Calculated properties

## Hf2MnSi2 in P4/mbm, No. 127
DFT (r2SCAN) results
shear modulus G: 101 GPa
Young modulus: 245 GPa

## Ge5TeSe4 in Cm
r²SCAN+rVV10 results
shear modulus G: 25 GPa
Young modulus: 61 GPa

## Ta2VB4 in Immm
DFT (PBEsol) results
shear modulus G: 220 GPa
Young modulus: 530 GPa

## BiGd4Ni2Si2 in Pnma, No. 62
DFT (r2SCAN) results
shear modulus G: 41 GPa
Young modulus: 105 GPa